Simulation summary

[r2SCAN meta-GGA] orthorhombic Cu2ZnSiS2Se2 in Fmm2, at a pressure of 6 GPa: calculated bandgap energy = 1.51 eV
[r2SCAN+D3(BJ)-ATM] Zr8LiPdAg2 in I4/mmm, +1.5% shear strain between [100] and [001]: density of states within about 0.4 eV of the Fermi energy = 0.669 states/eV per atom, strain energy = 0.869 meV per atom, shear stress = 0.916 GPa